- amorphous phase of In-Ga-Zn-O with 2:1:2 cation stoichiometry, O atom (bonded to 1 In, 1 Ga and 1 Zn; 2.37 Å from the defect) at an O vacancy holding two H (charge 0; as two H on metals; the missing O was bonded to 1 In, 1 Ga and 2 Zn; nearest metals Zn at 2.0 Å, Zn at 2.0 Å, Ga at 2.5 Å, In at 2.8 Å and Zn at 3.1 Å): LAK on r²SCAN geometries (remark: such values missed their lab check; a learned potential made the glass; includes a lasting rearrangement of the glass) nuclear quadrupole coupling constant C_Q of ¹⁷O 5.12 MHz
- the gas-phase ligand exchange RhF6 + Al(CH3)2Cl → RhClF5 + Al(CH3)2F: PW6B95-D3(BJ)//ωB97X-D3(BJ) (remark: not checked against measurements) enthalpy change of the reaction at 298 K -70.7 kJ/mol
- methylated amorphous SiO2 as a model for SiOCH, with 2.8 Si–CH3 nm⁻² and 1.4 OH nm⁻², reaction [CH2O3S]H* + RuO4 → [CH2O3S]ORuO2(OH)* at a full inhibitor layer of methanesulfonic acid (bound by MeSO3H + OH* → CH3SO3* + H2O; 0.7 per nm²), 1.45 nm² slab cell, gas phase at 10 Pa: transition-state theory on optB88-vdW//r²SCAN+rVV10 (remark: not checked against measurements; an unconfirmed saddle; one patch of a glass that a learned potential made; the slab may have a lower form; with estimated vibrations) log10(r_net / s⁻¹) per site at 150 °C, competing reactions neglected -12.1, log10(r_net / s⁻¹) per site at 250 °C, competing reactions neglected -9.8, log10(r_net / s⁻¹) per site at 350 °C, competing reactions neglected -8.6
- NH2- and NH-containing a-Si3N4 in a rearranged atomic configuration, recoil ejection of NH2 from the surface, 6.206 eV center-of-mass recoil of NH2 along the outward normal, with its N atom 0.75 Å below the highest atom and 1 N-Si bond to the substrate, cell area 1.16 nm², T = 0 K, one trajectory: r²SCAN molecular dynamics (remark: a learned potential made the glass) normal component of the NH2 kinetic energy after 6.34 fs 4.51 eV, normal component of the NH2 kinetic energy after 15.1 fs 2.26 eV, normal component of the NH2 kinetic energy after 25.6 fs 1.08 eV, normal component of the NH2 kinetic energy after 42.1 fs 0.65 eV, normal component of the NH2 kinetic energy after 61.12 fs 0.47 eV
- Rh in Fm-3m, cubic, pair of substitutional aluminum (replacing rhodium) and interstitial oxygen atoms, supercell of 108 sites, pair distance 4.18 Å, 1 shared host neighbour, O with 4 neighbouring Rh: RPBE on rescaled r²SCAN geometries (remark: not checked against measurements; the interaction reaches far, so further shells and periodic images may matter) pair binding energy (positive when binding is favorable) 0.093 eV
- amorphous phase of In-Ga-Zn-O with 5:1:6 cation stoichiometry, Zn atom (neighbours O at 1.90, 1.98 and 2.00 Å; nearest metal Zn at 2.80 Å; 1.89 Å from the defect) with the most spin in its sphere at an O vacancy holding one H (charge 0; as H on metal; the missing O was bonded to 1 In and 3 Zn; nearest metals Zn at 1.9 Å, Zn at 2.0 Å, In at 2.2 Å, Zn at 2.2 Å and Zn at 3.1 Å): LAK on r²SCAN geometries (remark: a learned potential made the glass; it may ionize in a larger cell; this form is never the stable one in HSE06) local s spin magnetization inside the PAW sphere 0.060 electrons, on-site p spin magnetisation within the PAW radius 0.049 electrons, d spin density integrated over the atom's PAW sphere 0.005 electrons
- rhombohedral YOF, interstitial Mo: r²SCAN with HSE06 band edges (remark: a lower state may be missing; less sure for a partly filled d or f shell; an unsure finite-size correction; the carriers may be the host's own; a charge may not be stable; the host's gap may be too narrow) transition level ε(+5/+4) measured from the VBM 0.89 eV, transition level ε(+5/+4) measured down from the CBM 5.75 eV
- the reaction Al(N(CH3)2)3Cl* → Al(N(CH3)2)3* + Cl* on Al-terminated θ-CuAl2(001): harmonic transition-state theory on r²SCAN+rVV10//rev-vdW-DF2 (remark: the same calculation in rev-vdW-DF2 missed its lab check on barriers) decadic logarithm of the forward rate coefficient in s⁻¹ at 200 °C 2.9, decadic logarithm of the forward rate coefficient in s⁻¹ at 300 °C 4.8, decadic logarithm of the forward rate coefficient in s⁻¹ at 400 °C 6.2, common logarithm of the rate constant of the back reaction in s⁻¹ per site, at 300 °C and unit coverages 5.9
- transition state 2 of the aqueous-phase Sc(OH)F(H2O)-OSc(OH)2(H2O) + HF reaction (Sc–O scission, cluster model of Sc2O3), 3 further explicit waters, etchant at 1 mol/L, a path on which the metal first binds the new group; at this point: Sc-O breaks: B3LYP-D4/C-PCM r(Sc–O_leaving) 2.904 angstrom, imaginary frequency magnitude 99 cm⁻¹
- the reaction cyclo[CH2CH2CH2CH2CH2CH2]* → cyclo[CH2CH2CH2CH2CH2CH]* + H* on Si-terminated C54-TiSi2(111): harmonic transition-state theory on RPBE//rev-vdW-DF2 common logarithm of the rate constant of the back reaction in s⁻¹ per site, at 300 °C and unit coverages 2.0, log10 γ at 300 °C, γ = reaction probability per gas-surface collision -19.7
- amorphous In-Ga-Zn oxide (In:Ga:Zn = 3:1:2), O atom (bonded to 2 In, 1 Ga and 1 Zn; 2.93 Å from the defect) at an O vacancy holding one H (charge +1; as H on metal; the missing O was bonded to 3 In; nearest metals In at 2.1 Å, In at 2.2 Å, In at 2.6 Å, Zn at 3.3 Å and Zn at 3.5 Å): LAK on r²SCAN geometries (remark: such values missed their lab check; a learned potential made the glass) nuclear quadrupole coupling constant C_Q of ¹⁷O -1.78 MHz
- a-Ga-Zn-O (Ga:Zn = 1:5) containing an F_i defect, Q = -1, fluoride ion, CN = 2, r(Zn–F) = 1.95/2.08 Å: r²SCAN (remark: a learned potential made the glass) wavenumber of the highest harmonic normal mode of the defect in a frozen host 409 cm⁻¹, net atomic charge of that F from Bader analysis -0.80 e
- amorphous InGaZnO4 of low density (5.53 g/cm³), In atom (bonded to 4 O; 2.90 Å from the defect) at an O vacancy holding one H (charge +1; as H on metal; the missing O was bonded to 3 In and 1 Zn; nearest metals In at 1.8 Å, In at 2.5 Å, In at 2.8 Å, In at 2.9 Å and Zn at 3.0 Å): r²SCAN (remark: such values missed their lab check, which had only other elements; a learned potential made the glass) ¹¹⁵In NMR quadrupolar coupling parameter C_Q 187 MHz, electric field gradient asymmetry parameter 0.24
- W/o-Hf0.5Zr0.5O2/W stack in short circuit ((001)-oriented Pca2_1 film, (110)-oriented metal), single-domain ordered alloy film of 8 cation planes, atomically sharp contacts to bcc tungsten strained to match it, P with respect to cubic fluorite, 1/2 additional nitrogen per outermost cation at the upper contact, polarized toward that contact: PBEsol on r²SCAN+rVV10 geometries (remark: the same calculation in HSE06 missed its lab check) electron barrier height for polarization directed away from the interface 1.36 eV, electron injection barrier at the electrode to which the polarization points 1.58 eV, hole SBH at the interface on the tail side of the polarization vector 2.69 eV, hole Schottky barrier height with polarization pointing toward the interface 2.46 eV
- clean TiN (100) facet, MoO2Cl2 adsorbed on a full inhibitor layer of ethanol (bound by EtOH → C2H5O* + ½ H2; 6.7 per nm²), less one molecule per cell,, 1.78 nm² slab cell, gas phase at 10 Pa: transition-state theory on rev-vdW-DF2//r²SCAN+rVV10 (remark: not checked against measurements; with estimated vibrations) log10 of the equilibrium fractional coverage of the molecular (non-dissociated) precursor state at 400 °C, ignoring its reactions 0.0
- splitting of chemisorbed SiHCl3 into adsorbed SiCl3 and a hydrogen adatom on Si-terminated NbSi2(10-12): harmonic transition-state theory on RPBE//rev-vdW-DF2 (remark: the saddle is mainly another motion than the bond's breaking) common logarithm of the rate constant of the back reaction in s⁻¹ per site, at 300 °C and unit coverages 4.6, log10 γ at 300 °C, γ = reaction probability per gas-surface collision -9.8
- reaction of Si(NH2)2F-NHSiH3 (SiN cluster model) with liquid water to break the Si-N bond, 1 further explicit water, in pure water, associative path: ωB97M-V/SMD//B3LYP-D4 (remark: this method missed its lab check; ωB97M-V's Si-N barriers are far below those from measured etch rates) ΔG‡ at 25 °C (maximum rise in G from the reactants or any prior minimum) 74.1 kJ/mol, log10 of the Eyring rate constant per bond (s⁻¹) in pure water at 25 °C -0.2
- gas-phase reaction BHF2 → BF + HF: PBE0-D3(BJ) TS imaginary mode frequency (absolute value) 1306 cm⁻¹, breaking B-F bond distance at the TS 1.854 angstrom, breaking B-H bond distance at the TS 1.356 angstrom, F···H distance in the TS geometry (bond making) 1.162 angstrom
- decomposition of surface-bound N2H4 to surface-bound NH2NH and hydrogen adatom on W(110): harmonic transition-state theory on optB88-vdW//rev-vdW-DF2 (remark: the same calculation in rev-vdW-DF2 missed its lab check on barriers) decadic logarithm of the forward rate coefficient in s⁻¹ at 200 °C 8.4, decadic logarithm of the forward rate coefficient in s⁻¹ at 300 °C 9.3, decadic logarithm of the forward rate coefficient in s⁻¹ at 400 °C 9.9, common logarithm of the rate constant of the back reaction in s⁻¹ per site, at 300 °C and unit coverages -2.8, log10 γ at 300 °C, γ = reaction probability per gas-surface collision 0.0
- wurtzite Al0.75Sc0.25N with Gd on 16.7% of the cation sites, stress-free, one quasi-random Al28Sc12Gd8N48 cell: r²SCAN+rVV10 (remark: the same calculation in HSE06 missed its lab check; 4f levels left out) computed E_g (counting any defect levels) 3.23 eV
- Sn(OH)6²⁻ ion in water solution, singlet state, octahedral geometry: ωB97M-V/SMD//B3LYP-D4 with no outer waters E_HOMO -9.989 eV, E_LUMO (possibly a diffuse state) 0.610 eV, solvation free energy (continuum model) -931.0 kJ/mol, total dipole moment (COM origin) 6.10 D
- H solute at the Σ9(221)[1-10] STGB in fcc Cu, optimal segregation site, A = 0.77 nm² per solute atom: r²SCAN distance from the H solute to the nearest Cu atom 1.78 angstrom, Bader charge of the H solute -0.27 e, Voronoi volume V_V of solute H 8.2 Å^3
- gaseous Ir(iPr-amd)(CO)2, name: dicarbonyl(N,N'-diisopropylacetamidinato)iridium: binary-encounter-Bethe (BEB) theory on Hartree-Fock orbitals with an ωB97M-V threshold (remark: not checked against measurements; Hartree-Fock's electronic state may differ from DFT's) k_iz (Maxwellian, T_e = 2 eV) 9.8e-16 m³/s, k_iz (Maxwellian, T_e = 3 eV) 6.6e-15 m³/s, k_iz (Maxwellian, T_e = 5 eV) 4.1e-14 m³/s, k_iz (Maxwellian, T_e = 10 eV) 2.2e-13 m³/s
- Li adatom on free-standing monolayer 2H-WS2: r²SCAN+rVV10 (remark: a shallow level, mostly set by the cell's size; depends on the cell's size; such values missed their lab check) transition level ε(+1/0) measured from the VBM 1.55 eV, transition level ε(+1/0) measured down from the CBM 0.42 eV, CTL (+1/0) w.r.t. vacuum -4.40 eV